{"compound": "amorphous indium gallium zinc oxide with an atomic ratio of In:Ga:Zn = 1:1:4", "system": "Zn atom (bonded to 6 O; to 4 O without the defect; 2.66 Å from the defect) at interstitial H (charge -1; as a hydroxyl; nearest metals Zn at 2.2 Å, Zn at 2.7 Å, In at 2.7 Å, Zn at 2.7 Å and Zn at 2.8 Å)", "method": "HSE06 on r2SCAN geometries", "remark": "such values missed their lab check; a learned potential made the glass; it may ionize in a larger cell; metals trap two of the electrons, and in HSE06 such forms are almost never as stable as charge +1; the sign means little, as η is near 1", "C_Q(⁶⁷Zn) [MHz]": 23.7}
{"compound": "amorphous In-Ga-Zn oxide (In:Ga:Zn = 2:2:1)", "system": "O atom (bonded to 2 In, 1 Ga and 1 Zn; 3.48 Å from the defect) at interstitial H (charge -1; as H on metal; nearest metals Ga at 1.6 Å, In at 1.9 Å, Ga at 2.7 Å, Zn at 3.1 Å and Ga at 3.2 Å)", "method": "r2SCAN", "remark": "such values missed their lab check; a learned potential made the glass; usually not the lowest form at this charge", "C_Q(¹⁷O) [MHz]": 4.40, "EFG asymmetry parameter η": 0.70}
{"compound": "bixbyite In2O3", "space_group": "Ia-3", "system": "Al on In's site next to N on O's site, in its lowest form at each charge", "method": "HSE06", "remark": "the supercell may bias an open shell's anisotropy; not checked against measurements", "Fermi level above E_V at which the stable charge state changes between +2 and +1, for a hydrostatic volume change of -1.5% [eV]": 1.788, "(+2/+1) transition level above the valence band maximum under -2% biaxial (001) in-plane strain, for the lowest-energy orientation [eV]": 1.789, "thermodynamic transition level (+2/+1) relative to the valence band maximum, uniaxial stress along [110] giving -1% strain, energetically preferred orientation [eV]": 1.865, "thermodynamic transition level (+2/+1) relative to the valence band maximum, uniaxial stress along [110] giving +1% strain, energetically preferred orientation [eV]": 1.948}
{"compound": "ZnInGaO₄", "space_group": "R3m", "system": "tin substituting for zinc, ordered model, charge +2, no free-carrier scattering, 1e20 defects/cm³", "method": "r2SCAN + T-matrix and Boltzmann transport", "remark": "this method missed its lab check on dopants that give free carriers; the defect's scattering is probably a little low; the real, disordered material conducts heat much less well", "phonon thermal conductivity normal to the c-axis at 300 K [W/m-K]": 23.5, "lattice thermal conductivity along the c axis at 300 K [W/m-K]": 17.9}
{"compound": "beta-Si3N4", "space_group": "P63/m", "system": "C on N's site next to P on Si's site, charge 0, on the N site with 3 Si at 1.73 to 1.74 Å, atom: P with 1 C at 1.66 Å and 3 N at 1.69 Å, part of the defect", "method": "PBEsol ΔSCF on r2SCAN geometries", "remark": "such values missed their lab check, which had only other elements", "P 2p binding energy minus that of phosphorus substituting for silicon in charge state +1 [eV]": -1.53}
{"compound": "monoclinic Ga₂O₃", "system": "magnesium substituting for gallium, in its lowest form at each charge", "method": "HSE06", "remark": "the supercell may bias an open shell's anisotropy; not checked against measurements", "formation energy relative to the unstrained crystal at -1.5% hydrostatic volume strain, charge +1, Fermi energy at the valence band edge [meV]": 95, "formation energy relative to the unstrained crystal at +1.5% hydrostatic volume strain, charge +1, Fermi energy at the valence band edge [meV]": -98, "formation enthalpy change of the defect in charge state +1 with -2% equibiaxial strain in the (001) plane, Fermi energy at the valence-band edge [meV]": 267, "formation enthalpy change of the defect in charge state +1 with +2% equibiaxial strain in the (001) plane, Fermi energy at the valence-band edge [meV]": -221, "formation energy relative to the unstrained crystal at -1% strain under [100] uniaxial stress, charge +1, Fermi energy at the valence band edge [meV]": 57, "formation energy relative to the unstrained crystal at +1% strain under [100] uniaxial stress, charge +1, Fermi energy at the valence band edge [meV]": -57}
{"compound": "SiO2 on Si(001) (model 2)", "system": "Si dangling bond (backed by three Si, a centre of the Pb family) near the interface, 1.2 Å into the Si from interface 2, total charge 0, reaction: Si-H + H′2 → Si-H′ + HH′", "method": "HISS + transition-state theory with a kT/h prefactor", "remark": "one path at one site in one model; the reactants have a lower arrangement; the same calculation in HSE06 missed its lab check", "base-10 logarithm of the zero-point-corrected forward rate in s⁻¹ at 125 °C": -19.4, "base-10 logarithm of the zero-point-corrected forward rate in s⁻¹ at 400 °C": -6.0}
{"compound": "NH3 adsorbed on hydroxylated monoclinic ZrO2(-111), with 2.3 terminal OH, 2.3 bridging OH and 2.3 H2O per nm²", "system": "coverage 0.75 per nm², intact", "method": "r2SCAN+rVV10", "remark": "not checked against measurements", "E_slab+ads − E_slab − E_ads,free [eV]": -1.16}
{"compound": "otherwise H-covered AlN(0001)-2×2 with N adatoms", "system": "reaction NH2* + H* → NH3(g) (recombinative desorption) at an adatom and the nearest rest atom (N-H and Al-NH2), 1.00 nm² cell", "method": "transition-state theory on r2SCAN+rVV10", "remark": "this method missed its lab check on barriers; the products lie above the transition state", "common logarithm of the barrier-crossing rate coefficient in s⁻¹ at 1100 °C": 5.1, "common logarithm of the barrier-crossing rate coefficient in s⁻¹ at 1350 °C": 6.3, "common logarithm of the barrier-crossing rate coefficient in s⁻¹ at 1600 °C": 7.1}
{"compound": "gas-phase reaction PbCl4 → PbCl3 + Cl", "method": "a collision-limit estimate on CCSD(T)//PBE0-D3(BJ)", "remark": "not checked against measurements", "log10 of an upper bound on the high-pressure rate constant in s⁻¹ at 200 °C": -9.5, "log10 of an upper bound on the high-pressure rate constant in s⁻¹ at 300 °C": -4.8, "log10 of an upper bound on the high-pressure rate constant in s⁻¹ at 400 °C": -1.5}
{"compound": "removal of one chlorine atom from an isolated TaCl₂Br molecule to leave TaClBr", "method": "B2GP-PLYP-D3(BJ)//ωB97X-D3(BJ)", "remark": "not checked against measurements; a ground state's spin is unsure", "BDE(0 K) [eV]": 4.76}
{"compound": "4H-SiC", "space_group": "P63mc", "system": "P on Si's site next to interstitial O, 4H polytype, charge 0, spin 1/2, on the hexagonal site of Si, about Cs symmetry, nucleus: C with 4 Si at 1.88 to 1.89 Å, 4.43 Å from the atom with the most spin, mean of 2 alike", "method": "DD-PBE0 on HSE06 geometries", "remark": "this charge is never the stable one", "¹³C isotropic hyperfine parameter a_iso [MHz]": 19.1, "¹³C anisotropic hyperfine parameter b (A∥ = a + 2b) [MHz]": 0.90, "N↑ − N↓ in the atom's Voronoi cell [electrons]": 0.010}
{"compound": "gas-phase reaction ZnCl(OEt) → ZnHCl + MeCHO", "method": "transition-state theory on ωB97M-V//PBE0-D3(BJ)", "remark": "not checked against measurements", "lg(k∞/s⁻¹) at T = 200 °C": -2.9, "lg(k∞/s⁻¹) at T = 300 °C": -0.1, "lg(k∞/s⁻¹) at T = 400 °C": 1.9}
{"compound": "c-[C(CHCH)CHCHCHCHCH]* + O* → c-[C(CHC)CHCHCHCHCH]* + OH* on Ru(0001)", "method": "optB88-vdW//rev-vdW-DF2", "remark": "the same calculation in rev-vdW-DF2 missed its lab check", "activation energy relative to the separately adsorbed reactants [eV]": 1.50}
{"compound": "monoclinic HfO₂", "system": "vanadium substituting for hafnium, net spin 1 μB at charge +2 and 0 μB at charge +1", "method": "DD-r2SCAN", "remark": "the same atoms are lower as another defect; from an extrapolated curve; such values missed their lab check", "Franck–Condon relaxation energy in charge state +2 after a vertical transition from charge state +1 [eV]": 1.19, "HR factor, q = +2, starting at the q = +1 geometry": 36}
{"compound": "gaseous NbCl4(SMe)", "system": "name: tetrachloro(methanethiolato)niobium", "method": "binary-encounter-Bethe (BEB) theory on Hartree-Fock orbitals with an ωB97M-V threshold", "remark": "not checked against measurements; Hartree-Fock's electronic state may differ from DFT's", "total electron-impact ionization cross section Q_ion(70 eV) [Å²]": 21.7, "total electron-impact ionization cross section Q_ion(100 eV) [Å²]": 20.9, "total electron-impact ionization cross section Q_ion(200 eV) [Å²]": 16.4, "total electron-impact ionization cross section Q_ion(500 eV) [Å²]": 9.45, "total electron-impact ionization cross section Q_ion(1000 eV) [Å²]": 5.69}